First-principles data

Crystal, Symmetry, System, Theory, Surface formation energy [J m-2]
MgSi(010), P-1, 17.3 Å thick layer, r2SCAN, 0.77